Computed values

Crystal & Space group & System & Functional & Remark & Result \\
\hline
AlCu4W & Cmmm, no. 65 & - & MS2 & - & DOS near EF (about ±0.2 eV) 0.510 states/eV per atom \\
Sr2MgZn & P4/mmm & +3.38% shear strain between [100] and [001] & PBEsol+SOC & - & DOS near EF (about ±0.2 eV) 0.751 states/eV per atom; ⟨vF⟩ 4.203 10⁵ m/s; strain energy 2.568 meV atom⁻¹; shearing stress (τ) 0.772 GPa \\
Al3RhRu2 & Cmmm, no. 65 & - & optB88-vdW & - & DOS near EF (about ±0.2 eV) 0.650 states/eV per atom \\
NiPt2Sc & P4/mmm, no. 123 & - & DFT (LDA) & - & DOS near EF (about ±0.2 eV) 0.855 states/eV per atom; ⟨vF⟩ 2.941 10⁵ m/s; spin polarisation in the vicinity of the Fermi level -8.98 %; largest local magnetic moment (spin contribution) 0.149 μB \\
AlBNP & Pmm2 & +2.4% uniaxial strain along [001], other dimensions held & DFT (LDA) & - & DOS near EF (about ±0.2 eV) 0.181 states/eV per atom; ⟨vF⟩ 8.116 10⁵ m/s; strain energy 5.396 meV atom⁻¹; uniaxial tensile stress (negative in compression) 6.426 GPa \\
ZnV2Zr3 & P4/mmm, no. 123 & - & HISS & not the ground state; doubtful: the run may have ended in a false, metastable or unconverged electronic or spin state & DOS near EF (about ±0.2 eV) 1.065 states/eV per atom \\
VSi2 & Cmcm & - & DFT-r2SCAN & - & DOS near EF (about ±0.2 eV) 0.454 states/eV per atom \\
TiPtCuAl & F-43m & - & DFT-r2SCAN & - & DOS near EF (about ±0.2 eV) 0.357 states/eV per atom; ⟨vF⟩ 2.719 10⁵ m/s; G_Hill 47.83 GPa; modulus of elasticity (Hill average) 131.8 GPa; elastic constant C11 200.5 GPa; elastic constant C12 169.9 GPa \\
Bi2YLa & R-3m, no. 166 & under biaxial strain of +0.5% in the (10-10) plane & DFT-r2SCAN & - & DOS near EF (about ±0.2 eV) 0.104 states/eV per atom; strain energy 0.497 meV atom⁻¹; mean biaxial stress (tension positive) 0.468 GPa \\
PdIr2Zr & P4/mmm, no. 123 & keeping the ZrIr2Ni lattice & r²SCAN+rVV10 & - & DOS near EF (about ±0.2 eV) 0.537 states/eV per atom; ⟨vF⟩ 5.695 10⁵ m/s \\
Ti2CuAl & P4/mmm & - & HSE03 & - & DOS near EF (about ±0.2 eV) 1.018 states/eV per atom; ⟨vF⟩ 3.059 10⁵ m/s \\
W3Ta2Nb & P4/mmm, no. 123 & - & DFT-PBEsol & - & DOS near EF (about ±0.2 eV) 0.709 states/eV per atom; G_Hill 82.80 GPa; modulus of elasticity (Hill average) 224.5 GPa; elastic constant C11 395.2 GPa; elastic constant C12 188.6 GPa; elastic constant C13 193.6 GPa \\